DFT results

PBE+D3(BJ) predicts that Na2PbSnO4 in P-6m2 (at 2.5 GPa) has a density of states within about 0.2 eV of the Fermi level of 0.105 states/eV per atom. revPBE predicts that NiCoSi in F-43m (remark: doubtful) has a density of states within about 0.2 eV of the Fermi level of 0.956 states/eV per atom. TPSS predicts that Pt2CuAl in P4/mmm (+1.5% uniaxial strain along [110]) has a density of states within about 0.2 eV of the Fermi level of 0.179 states/eV per atom and a mean Fermi velocity of 6.379 10⁵ m/s. r²SCAN+rVV10 gives La2PtSnO6 in R-3 a density of states within about 0.2 eV of the Fermi level of 0.429 states/eV per atom. SCAN gives GaSb in Immm a density of states within about 0.2 eV of the Fermi level of 0.391 states/eV per atom and a mean Fermi velocity of 12.69 10⁵ m/s. DFT-LDA predicts that HfZrSe2Te2 in Pm has a density of states within about 0.2 eV of the Fermi level of 0.218 states/eV per atom. WC gives TaWSe4 in Cmmm a density of states within about 0.2 eV of the Fermi level of 0.661 states/eV per atom. DFT-LDA gives MgLa2Ge2 in P4/mbm (-3% uniaxial strain along [110]) a density of states within about 0.2 eV of the Fermi level of 0.410 states/eV per atom. GFN1-xTB (tight binding) gives SnSi3C2Ge2 in Cmm2 (at 7.5 GPa) a density of states within about 0.2 eV of the Fermi level of 0.244 states/eV per atom. WC gives HfRuPtSi2 in I-4m2 a density of states within about 0.2 eV of the Fermi level of 0.352 states/eV per atom. DFT (PBEsol) gives HfRuTiN3 in P3m1 (on the lattice of HfZrTiN3) a density of states within about 0.2 eV of the Fermi level of 0.578 states/eV per atom. DFT-LDA gives indium monotelluride in P63/mmc (remark: doubtful) a density of states within about 0.2 eV of the Fermi level of 0.516 states/eV per atom, a mean Fermi velocity of 5.050 10⁵ m/s and an energy relative to the I4/mcm structure of 99.45 meV/atom.